Simulation summary

Compound; Symmetry; System; Method; Remark; Result
tetragonal CrFe2Ni5; I4/mmm; -1% (001) biaxial strain; optB86b-vdW; doubtful; "DOS near EF (about ±0.2 eV) 0.946 states/eV per atom; spin polarisation in the vicinity of the Fermi level -60.41 %; maximum spin magnetic moment on a single atom 2.459 μ_B"
ZrMo2Se4Te2; P3m1; -; r2SCAN+rVV10; -; volume per atom 23.5 Å³/atom
trigonal Sr3PbHf2O9; P-3m1; -; GGA-PBEsol; without LO-TO splitting; ω_max(Γ) 841 1/cm
hexagonal Ti4AlSn; P-6m2; -; LAK; -; DOS near EF (about ±0.2 eV) 0.857 states/eV per atom
tetragonal ordered Mg0.4Hg0.6Se; I-4m2; keeping the Mg2Hg3S5 lattice; revM06; -; "calculated Eg^dir 2.979 eV; median optical excitation energy 7.918 eV"
tetragonal BaPtIrSi2; I-4m2; -; r²SCAN; -; "a-axis lattice constant 4.044 Å; c-axis lattice parameter 12.96 Å; crystallographic density Dx 9.103 g/cm³; mean NN distance 2.612 Å"
orthorhombic Rh2CuNiAl2; Fmm2; -; GGA-PBEsol; -; DOS near EF (about ±0.4 eV) 0.661 states/eV per atom
monoclinic Mn3FeB3C; Pm; +0.8% (001) biaxial strain; PBEsol+DMFT; -; "largest long-lived d-shell local moment in the paramagnetic state 1.139 μ_B; maximum equal-time d-shell moment 2.191 μ_B; QP mass enhancement 2.442"